Simulation summary

reaction Al(CH3CH(CH2)CH3)(Cp)* → Al(CH3CH(CH2)CH3)* + (Cp)* on Al/Cu-terminated η2-CuAl(001) (axes b < c < a) by harmonic transition-state theory on RPBE//rev-vdW-DF2 → log10(k$_{f}$/s⁻¹) at 200 °C 9.7, log10(k$_{f}$/s⁻¹) at 300 °C 10.0, log10(k$_{f}$/s⁻¹) at 400 °C 10.1, lg(k$_{rev}$/s⁻¹) at 300 °C, site-normalised, unit coverages 4.9
Ir(cod)* + O* → Ir* + cyclo[CH(O)CH$_{2}$CH$_{2}$CHCHCH$_{2}$CH$_{2}$CH]* on Ir(100), cod: 1,5-cyclooctadiene by harmonic transition-state theory on optB88-vdW//rev-vdW-DF2 (remark: the same calculation in rev-vdW-DF2 missed its lab check on barriers; only an estimate, as no saddle converged) → log10 k$_{fwd}$ (s⁻¹ per site, unit coverages) at 200 °C -13.9, log10 k$_{fwd}$ (s⁻¹ per site, unit coverages) at 300 °C -9.3, log10 k$_{fwd}$ (s⁻¹ per site, unit coverages) at 400 °C -6.2, lg(k$_{rev}$/s⁻¹) at 300 °C, site-normalised, unit coverages 1.3
decomposition of surface-bound HCOOH to surface-bound COOH and H on Ru(0001) with 5.9 coadsorbed Cl atoms per nm², 1.02 nm² cell by harmonic transition-state theory on rev-vdW-DF2 (remark: this method missed its lab check on clean surfaces' barriers) → log10(k$_{f}$/s⁻¹) at 200 °C 4.9, log10(k$_{f}$/s⁻¹) at 300 °C 6.2, log10(k$_{f}$/s⁻¹) at 400 °C 7.1, lg(k$_{rev}$/s⁻¹) at 300 °C, site-normalised, unit coverages 3.5
CH$_{2}$C(CH)CH$_{2}$(ads) → CH$_{2}$C(C)CH$_{2}$(ads) + H(ads) on RuAl(110) with mixed Al/Ru termination by harmonic transition-state theory on r²SCAN+rVV10//rev-vdW-DF2 (remark: the same calculation in rev-vdW-DF2 missed its lab check on barriers; the slab's lower magnetic state isn't used) → log10(k$_{f}$/s⁻¹) at 200 °C 7.2, log10(k$_{f}$/s⁻¹) at 300 °C 8.2, log10(k$_{f}$/s⁻¹) at 400 °C 9.0, lg(k$_{rev}$/s⁻¹) at 300 °C, site-normalised, unit coverages 6.0
Langmuir–Hinshelwood step HCOOH* + I* → HCOO* + HI* on the (110) surface of Mo precovered with 5.3 I per nm², 1.12 nm² cell by harmonic transition-state theory on rev-vdW-DF2 (remark: this method missed its lab check on clean surfaces' barriers; the layer rearranges into a higher form than its reference, and a lower one may exist) → log10 k$_{fwd}$ (s⁻¹ per site, unit coverages) at 200 °C 0.3, log10 k$_{fwd}$ (s⁻¹ per site, unit coverages) at 300 °C 2.8, log10 k$_{fwd}$ (s⁻¹ per site, unit coverages) at 400 °C 4.5, lg(k$_{rev}$/s⁻¹) at 300 °C, site-normalised, unit coverages 6.7
reaction Al(iPr-amd)* → Al* + iPr-amd* on Al-terminated NiAl(100), iPr-amd: N,N'-diisopropylacetamidinate by harmonic transition-state theory on r²SCAN+rVV10//rev-vdW-DF2 (remark: the same calculation in rev-vdW-DF2 missed its lab check on barriers) → log10(k$_{f}$/s⁻¹) at 200 °C 5.4, log10(k$_{f}$/s⁻¹) at 300 °C 6.9, log10(k$_{f}$/s⁻¹) at 400 °C 7.9, lg(k$_{rev}$/s⁻¹) at 300 °C, site-normalised, unit coverages 0.0
reaction CoCp(CO)2* → CoCp(CO)* + CO* on Si-terminated CoSi2(111) precovered with 8.1 H per nm², 1.49 nm² cell by harmonic transition-state theory on rev-vdW-DF2 (remark: this method missed its lab check on clean surfaces' barriers; the layer has a lower arrangement that the search missed; may be too fast, as any rise to the separated fragments isn't counted) → log10(k$_{f}$/s⁻¹) at 200 °C 5.7, log10(k$_{f}$/s⁻¹) at 300 °C 6.9, log10(k$_{f}$/s⁻¹) at 400 °C 7.7, log₁₀ of the reaction probability per gas-surface collision at 300 °C, without blocking by the layer -0.1
the reaction Ta(NH2)Br5* → TaBr5* + NH2* on N-terminated ε-TaN(10-11) by harmonic transition-state theory on r²SCAN+rVV10//rev-vdW-DF2 (remark: the same calculation in rev-vdW-DF2 missed its lab check on barriers; the path may rise further; only an estimate, as no saddle converged; a reactant or product has no intact minimum; further bonds break past the saddle) → log10(k$_{f}$/s⁻¹) at 200 °C 5.9, log10(k$_{f}$/s⁻¹) at 300 °C 7.0, log10(k$_{f}$/s⁻¹) at 400 °C 7.7